DFT results

Task: estimate the r2SCAN result for Fe on Ga's site next to interstitial N in wurtzite GaN (P63mc) (net spin 4 μB at charge +2 and 3 μB at charge +1) (remark: the spin is unsure; may be a broken-symmetry spin state; one charge would lose its carrier to a band; such values missed their lab check).
Answer: effective phonon energy (charge +2, along the +2/+1 configuration coordinate) 27 meV, relaxation energy (charge +1, from the geometry of charge +2) 0.82 eV, Huang Rhys factor (charge +1, from the geometry of charge +2) 19, effective phonon energy (charge +1, along the +2/+1 configuration coordinate) 39 meV and emission width at 0 K (electron capture at charge +2) 0.47 eV

Task: estimate the HSE06 result for a Cr atom occupying a La lattice site (Cr_La) in hexagonal lanthanum oxide (spin state with total moment 1 μB for defect charge +4 and 0 μB for defect charge +3) (remark: an unsure charge correction; such values missed their lab check).
Answer: effective phonon energy (charge +4, along the +4/+3 configuration coordinate) 22 meV, relaxation energy (charge +3, from the geometry of charge +4) 1.11 eV, Huang Rhys factor (charge +3, from the geometry of charge +4) 37, effective phonon energy (charge +3, along the +4/+3 configuration coordinate) 25 meV and emission width at 0 K (electron capture at charge +4) 0.45 eV

Q: What does DD-r2SCAN give for an Ag atom occupying a Zr lattice site (Ag_Zr) in monoclinic zirconia (N↑ − N↓ equivalent to 1 μB at q = +2 and 0 μB at q = +1, higher-lying local minimum at q = +1) (remark: the same atoms are lower as another defect; such values missed their lab check)?
A: The effective phonon energy (charge +2, along the +2/+1 configuration coordinate) is 35 meV, the relaxation energy (charge +1, from the geometry of charge +2) is 1.21 eV, the Huang Rhys factor (charge +1, from the geometry of charge +2) is 28, the effective phonon energy (charge +1, along the +2/+1 configuration coordinate) is 38 meV and the emission width at 0 K (electron capture at charge +2) is 0.56 eV.

Q: What does HSE06 give for N on O's site in Si2N2O (Cmc21) (net spin 2 μB at charge +1 and 1 μB at charge 0, in a metastable form at charge 0) (remark: such values missed their lab check)?
A: The effective phonon energy (charge +1, along the +1/0 configuration coordinate) is 44 meV, the relaxation energy (charge 0, from the geometry of charge +1) is 0.99 eV, the Huang Rhys factor (charge 0, from the geometry of charge +1) is 17 and the effective phonon energy (charge 0, along the +1/0 configuration coordinate) is 48 meV.

Task: estimate the r2SCAN result for a defect pair of Zn on the Ga site and a vacancy on the Ga sublattice (Zn_Ga–V_Ga) in monoclinic IGZO (P2/m, no. 10) (cation-ordered structure, total magnetic moment 4 μB for q = +2 and 3 μB for q = +1) (remark: the same atoms are lower as another defect; one charge would lose its carrier to a band; depends on the cell's size; such values missed their lab check).
Answer: effective phonon energy (charge +2, along the +2/+1 configuration coordinate) 10 meV, relaxation energy (charge +1, from the geometry of charge +2) 0.32 eV, Huang Rhys factor (charge +1, from the geometry of charge +2) 9.7, effective phonon energy (charge +1, along the +2/+1 configuration coordinate) 11 meV and emission width at 0 K (electron capture at charge +2) 0.32 eV

Q: What does r2SCAN give for a defect pair of a C atom occupying a Si lattice site and a Ge atom occupying a Si lattice site (C_Si–Ge_Si) in beta-silicon nitride (N↑ − N↓ equivalent to 1 μB at q = +1 and 0 μB at q = 0, higher-lying local minimum at q = 0) (remark: one vibration describes it poorly; such values missed their lab check)?
A: The effective phonon energy (charge +1, along the +1/0 configuration coordinate) is 39 meV, the Huang Rhys factor (charge 0, from the geometry of charge +1) is 19, the effective phonon energy (charge 0, along the +1/0 configuration coordinate) is 66 meV and the emission width at 0 K (electron capture at charge +1) is 0.44 eV.

Q: What does r2SCAN give for a Cu atom occupying a Hf lattice site (Cu_Hf) in zircon-type hafnium silicate (spin state with total moment 3 μB for defect charge 0 and 2 μB for defect charge -1) (remark: the same atoms are lower as another defect; the spin is unsure; such values missed their lab check)?
A: The effective phonon energy (charge 0, along the 0/-1 configuration coordinate) is 27 meV, the relaxation energy (charge -1, from the geometry of charge 0) is 0.67 eV, the Huang Rhys factor (charge -1, from the geometry of charge 0) is 14, the effective phonon energy (charge -1, along the 0/-1 configuration coordinate) is 34 meV and the emission width at 0 K (electron capture at charge 0) is 0.49 eV.